r²SCAN run on hexagonal KPb2 (space group P6_3/mmc) finished: calculated Eg^SOC = 0.00 eV